Calculated properties

ZrWAg (space group P4/nmm) / HISS+SOC / average volume per atom: 18.2 Å³ per atom
TiMnRhGe (space group F-43m) / LAK / m_e*: 3.28 m_0
Ca2HFCl2 (space group P-4m2) / SevenNet-l3i5+D3(BJ) (machine-learned potential) (remark: without LO-TO splitting) / highest-frequency Γ mode without LO–TO splitting: 1025 cm-1
BaCa3Pd (space group I4mm) / PET-OMat-S (machine-learned potential) / lowest zone-center optical phonon frequency (negative if imaginary): 55.35 cm-1
Sr2PbGeO4 (space group Pmm2) / r2SCAN / highest Gamma-point phonon wavenumber of the calculated cell: 741.9 cm-1
Ca2Pt3Sn (space group R-3m) / PBEsol / in-plane ρλ product: 18.96 10⁻¹⁶ Ω m² / ρλ figure of merit for c-axis transport: 7.738 10⁻¹⁶ Ω m² / ν (Hill average): 0.315 / isotropic aggregate V_P: 4.176 km s⁻¹ / aggregate shear-wave velocity V_S: 2.170 km s⁻¹ / Debye temperature Θ_D from the average sound velocity: 268.5 K
ordered InP0.4As0.4Sb0.2 (space group Imm2) / mTASK / m_e*: 0.05 m_0
CrRu2 (space group I4/mmm) / PBEsol / DOS near E_F (about ±0.4 eV): 1.275 states/eV per atom / VRH shear modulus G: 151.3 GPa / modulus of elasticity (Hill average): 391.2 GPa / highest Gamma-point phonon wavenumber of the calculated cell: 275.6 cm-1 / ν (Hill average): 0.293 / isotropic aggregate V_P: 6.846 km s⁻¹
LaRuIn5 (space group P4/mmm) / SCAN / average volume per atom: 23.9 Å³ per atom
Ga2O3 (space group R-3), fixed Al2O3 cell / GW (G0W0@HSE06) / calculated lowest direct bandgap: 7.178 eV; vs measured: unstrained Ga2O3 (β, C2/m): smallest direct gap 4.9 eV (ARPES)
Ca2AlGaTa2O10 (space group C2) / r²SCAN+D3(BJ) / mean high-frequency relative permittivity: 3.775 / long-wavelength index of refraction (isotropic average): 1.943
NiO (space group R-3m), under uniaxial strain of -2% in the [1-100] direction / PBEsol / highest Gamma-point phonon wavenumber of the calculated cell: 431.1 cm-1 / maximum atom-resolved spin moment: 1.300 Bohr magnetons / ΔE vs. the undeformed cell: 1.912 meV per atom / axial stress under uniaxial loading (tensile positive): -3.465 GPa; vs measured: unstrained NiO (rhombohedral, R-3m): ordered moment 2 μB (for Ni, neutron diffraction)
Mg2Cd4ZnS7 (space group R3m) / HSE06 / calculated lowest direct bandgap: 2.556 eV
TaNb4N5 (space group Amm2) / r²SCAN+SOC / DOS near E_F (about ±0.2 eV): 0.062 states/eV per atom
Sr2ScSbO6 (space group C2/m) / MACE-MPA-0 (machine-learned potential) (remark: without LO-TO splitting) / highest-frequency Γ mode without LO–TO splitting: 733 cm-1
A15 V3Ir, biaxial ε_∥ = +2.4%, (111) plane / WC / DOS near E_F (about ±0.2 eV): 0.711 states/eV per atom